Zn4SbB3O10 [Cm] / PBE+D3 / me* 0.88 m₀
PdBr2 [C2/c], +2.4% shear strain between [001] and [010] / PBE+D3(BJ) / me* 0.59 m₀
ScB5N6 [Cm] / DFT (LDA) (remark: doubtful) / me* 1.16 m₀
BiInCs2F6 [Fm-3m] / DFT (LDA) / me* 0.36 m₀
ordered Hf0.25Zr0.75O2 [Pmmm], at 3 GPa / DFT (r2SCAN) / me* 0.88 m₀
Y4SiO8 [C2/m], at 1.5 GPa / DFT (r2SCAN) / me* 0.57 m₀
ZnK2SiSe4 [I-4] / PBE+D3(BJ)+U / me* 0.29 m₀
Ag2SiF6 [Fm-3m] / PBEsol+D3 / me* 0.47 m₀
SiO2 [C2] / GLLB-SC / me* 0.64 m₀; vs lab value: SiO2 (amorphous): electron mass = 0.5 m_e (film, tunnelling effective mass, thermally grown thin oxide, Fowler-Nordheim tunnelling)
ordered Na0.5Li0.5BBr4 [Amm2] / DFT (PBEsol) (remark: doubtful) / me* 0.46 m₀
BaPbZr2O6 [I4mm], +1.6% biaxial strain in the (001) plane, other dimensions held / DFT (PBEsol) / me* 0.60 m₀
In2PbCeO6 [R32] / DFT (PBE) (remark: doubtful) / me* 7.03 m₀
BAlN2 [P-4m2], -1.5% biaxial strain in the (001) plane / PBE+D3(BJ) / me* 0.42 m₀
BaSnGe3O9 [P-6c2] / WC / me* 0.39 m₀
Zr3Si3N8 [R3], -4.5% biaxial strain in the (0001) plane / DFT (LDA) / me* 1.46 m₀
HfZrO4 [Cmmm], +0.5% biaxial strain in the (001) plane / GLLB-SC (remark: doubtful) / me* 1.01 m₀
monoclinic Li2SO4, -1.5% uniaxial strain along [010] / r²SCAN+D3(BJ) / me* 0.63 m₀
ordered Hf0.5Ti0.5SiO4 [I-4m2], -2.4% biaxial strain in the (001) plane / DFT (PBEsol) (remark: doubtful) / me* 2.96 m₀
Ta2PbLi2O7 [I4/mmm] / DFT (PBE) / me* 0.46 m₀
ZnSiN2 [P3m1] / GLLB-SC / me* 0.26 m₀
rock salt RbH [Fm-3m], +1.5% biaxial strain in the (001) plane / vdW-DF-cx (remark: doubtful: the differences between the cells may be largely numerical noise or rounding) / me* 0.44 m₀
Si2GeO6 [C2], -1.5% biaxial strain in the (001) plane / DFT (PBE) / me* 0.54 m₀
ZrSn3S8 [R-3m], +0.8% uniaxial strain along [0001] / WC / me* 0.53 m₀
YLaAl2O6 [P-3m1] / DFT (PBE) / me* 0.40 m₀
ScBiO4 [I-4] / DFT (PBEsol) (remark: doubtful) / me* 2.86 m₀
ZnCd2S3 [I-4m2], +3% uniaxial strain along [100], other dimensions held / DFT (LDA) / me* 0.13 m₀
cubic CsGeCl3 [Pm-3m] / DFT (PBEsol) / me* 0.12 m₀
GaScO3 [R32] / DFT (LDA) / me* 0.45 m₀
VTa3O10 [Pm] / LAK (remark: doubtful) / me* 2.93 m₀
Sr2MgWO6 [I4/m], -2% biaxial strain in the (001) plane / revPBE+SOC (remark: doubtful) / me* 1.39 m₀
Nb2Cu2O7 [C2] / DFT (PBE) / me* 2.14 m₀
ordered Na0.5Li0.5NbO2 [P-3m1] / DFT (PBE) (remark: doubtful) / me* 1.46 m₀